Simulation summary

Nb3B4 (Immm, No. 71) / TASK (remark: not checked against measurements) / product ρλ of resistivity and mean free path (constant mean free path, along a): 8.81 ×10⁻¹⁶ Ω m² / product ρλ of resistivity and mean free path (constant mean free path, along b): 11.0 ×10⁻¹⁶ Ω m² / product ρλ of resistivity and mean free path (constant mean free path, along c): 12.6 ×10⁻¹⁶ Ω m² / product ρλ of resistivity and mean free path (constant mean free path, averaged over directions): 10.6 ×10⁻¹⁶ Ω m²
ordered Hf0.5Zr0.5O2 (Pc, No. 7), Pt_Hf, polar orthorhombic phase, Hf and Zr in alternate (001) planes, charge -3, spin 1/2, about C1 symmetry, nucleus: Zr with 7 O at 2.07 to 2.32 Å, 3.9 Å from the atom with the most spin / DD-PBE0 on HSE06 geometries (remark: this charge is never the stable one) / net spin on the atom (in its Voronoi cell): 0.009 electrons
amorphous In-Ga-Zn oxide (In:Ga:Zn = 3:2:1), In atom (bonded to 4 O and 1 H; to 6 O without the defect; 1.88 Å from the defect) at an O vacancy holding two H (charge 0; as two H on metals; the missing O was bonded to 3 In and 1 Ga; nearest metals In at 2.1 Å, Ga at 2.2 Å, In at 2.4 Å, In at 2.4 Å and Ga at 3.7 Å) / HSE06 on r²SCAN geometries (remark: such values missed their lab check, which had only other elements; a learned potential made the glass) / quadrupole coupling C_Q of ¹¹⁵In: 357 MHz
rutile SnO2 (P42/mnm), Ga on Sn's site, net spin 2 μB at charge +1 and 1 μB at charge 0, in a metastable form at charge 0 / HISS / mass-weighted displacement ΔQ between the charge states (+1/0): 3.58 amu^½ Å / largest displacement of an atom between the charge states (+1/0): 0.20 Å
amorphous InGaO_x (In/Ga = 1/2), O atom (bonded to 1 In and 2 Ga; 3.60 Å from the defect) at an O vacancy (charge 0; the missing O was bonded to 2 In and 2 Ga; nearest metals In at 1.8 Å, Ga at 2.1 Å, Ga at 2.1 Å, In at 2.6 Å and Ga at 3.3 Å) / r2SCAN (remark: such values missed their lab check; a learned potential made the glass) / quadrupole coupling C_Q of ¹⁷O: 5.04 MHz / field-gradient asymmetry η: 0.50
a-InGaZnO4 model prepared by cooling at 3 K/ps, In atom (bonded to 5 O at 2.09 to 2.21 Å), melt-quench model no. 6, without defects / r²SCAN with semicore states (remark: such values missed their lab check, which had only other elements; a learned potential made the glass) / quadrupole coupling C_Q of ¹¹⁵In: -276 MHz
SiH3Cl adsorbed on Si-terminated CoSi2(111) precovered with 3.4 (EtCp) per nm², periodic surface cell of 1.49 square nanometres / rev-vdW-DF2 (remark: this method missed its lab check on clean surfaces; the layer has a lower arrangement that the search missed; the clean surface's cell may differ in width) / change in adsorption energy from the clean surface (positive if weaker): -0.05 eV
α-aluminum(III) oxide, Y_Al-Si_Al associate, ground-state configuration in each charge state / r2SCAN (remark: not checked against measurements) / relaxation volume (charge -1, Fermi level at the valence band top): 23.8 Å³ / relaxation volume (charge -1, Fermi level at the conduction band bottom): 15.9 Å³ / slope of the formation energy with tensile biaxial strain in the (001) plane (charge -1, Fermi level at the valence band top): -723 meV/% / slope of the formation energy with tensile strain under uniaxial stress along [100] (charge -1, Fermi level at the valence band top): -255 meV/%
4H-carborundum, Al_C, at a hexagonal (h) C lattice site, total spin moment 1 μB in the 0 charge state and 0 μB in the -1 charge state, a metastable rather than ground state in the -1 charge state / r²SCAN + one-dimensional multiphonon theory with HSE06 coupling (remark: the same atoms are lower as another defect; from an extrapolated curve; other routes probably dominate; such values missed their lab check badly, and real capture can be far faster) / direct multiphonon capture cross-section at 300 K (hole capture at charge -1): 8.1e-20 cm²
initially bare β-Si3N4(10-10), then modified (2 N replaced by 3 O: 0.8 per nm²), recoil ejection of SiO from the surface, kick along the outward normal to the group SiO as a whole with ligands that it shared with its neighbours, which has 3 Si-N and 1 O-Si bonds to the surface and whose Si lies 1.21 Å below the highest atom, 1.32 nm² cell at 0 K / RPBE on r²SCAN geometries (remark: not checked against measurements) / frozen-atom removal energy (to take neutral SiO far away with every atom frozen): 10.15 eV
hydroxylated monoclinic HfO2(-111) with 2.3 terminal and 2.3 bridging OH/nm², reaction (O)2Hf(NEtMe)2* + H2O → (O)2Hf(NEtMe)(OH)* + HNEtMe (co-reactant's ligand exchange; following O-H* + Hf(NEtMe)4 → O-Hf(NEtMe)3* + HNEtMe and then O-H* + O-Hf(NEtMe)3* → (O)2Hf(NEtMe)2* + HNEtMe; the grafted Hf is bonded to three O of the surface), 1.31 nm² simulation cell / r²SCAN+rVV10 (remark: this method missed its lab check on barriers; the path ends above the lowest product, and the step's own rise may be far lower) / overall barrier (largest rise from any state to a later one, desorption included): 1.44 eV
zinc-blende gallium monoarsenide, Ga_As-Cu_Ga associate, ground-state configuration in each charge state / HSE06 (remark: the spin is unsure) / transition level above valence band (0/-1): 0.48 eV / pressure coefficient of the transition level's height above the valence band (0/-1): -25 meV/GPa / pressure coefficient of the transition level's depth below the conduction band (0/-1): 142 meV/GPa
hydroxylated anatase TiO2(001) surface (4.7 terminal OH/nm²), reacted MeSO3H (split into CH3O3S (on Ti) and H (on O)), θ = 0.78 nm⁻² / r²SCAN on r²SCAN+rVV10 geometries (remark: the real surface's full reconstruction is left out; other products may be lower) / shift of the vacuum level by the adsorbate (relative to the adsorbate-free surface): -0.94 eV
β-PbF2(111) surface, reaction Pb* + 2 F* + HI(g) → Pb vacancy + PbFI(g) + HF(g) at a top Pb atom (originally bonded to 7 F), in-plane supercell area: 1.35 nm2 / rev-vdW-DF2//r²SCAN+rVV10 (remark: r2SCAN+rVV10 missed its lab check on which materials etch; may include a rearrangement of the surface; the vacancy's form may be peculiar to r2SCAN+rVV10) / overall reaction energy per atom removed: 2.71 eV
hydrogen-passivated Ge(100)-2×1 surface with one hydrogen atom on each dimer atom, etch step (*Ge)2Ge(OH)2 + H2O(g) + H2O(g) → (*Ge)Ge(OH)3 + *GeH + H2O(g) (H2O breaking the Ge-Ge back bond, with a second H2O as the proton's relay; once the site has reacted with 1 H2O), lateral cell size: 1.28 nm² / transition-state theory on rev-vdW-DF2//r²SCAN+rVV10 (remark: r2SCAN+rVV10 missed its lab check on barriers) / log10 of the rate constant of crossing the barrier in s⁻¹ (from the adsorbed state, 25 °C): -22.0 / log10 of the rate constant of crossing the barrier in s⁻¹ (from the adsorbed state, 250 °C): -7.5 / log10 of the rate constant of crossing the barrier in s⁻¹ (from the adsorbed state, 600 °C): 0.2
gas-phase oxidative-addition reaction [Rh(acac)(CO)] + H2S → [RhH(acac)(SH)(CO)], acac: acetylacetonate / ωB97M-V//ωB97X-D3(BJ) (remark: this method missed its lab check on activation energies) / activation enthalpy at 298 K (from separated reactants, singlet path): -95.8 kJ/mol